{"compound": "Si(111), with one Br on each top Si atom", "system": "etch step (*Si)3SiBr + HF(g) → (*Si)3SiF + HBr(g) (HF replacing Br), 1.15 nm² cell", "method": "transition-state theory on rev-vdW-DF2//r2SCAN+rVV10", "remark": "r2SCAN+rVV10 missed its lab check on barriers; a higher saddle may lie on the way", "log10 of the rate of crossing the barrier in s⁻¹ (from the gas at 1 Torr, per free site, 25 °C)": -20.1, "log10 of the rate of crossing the barrier in s⁻¹ (from the gas at 1 Torr, per free site, 250 °C)": -10.4, "log10 of the rate of crossing the barrier in s⁻¹ (from the gas at 1 Torr, per free site, 600 °C)": -5.1, "log10 of the rate constant of crossing the barrier in s⁻¹ (from the adsorbed state, 25 °C)": -14.1, "log10 of the rate constant of crossing the barrier in s⁻¹ (from the adsorbed state, 250 °C)": -3.5}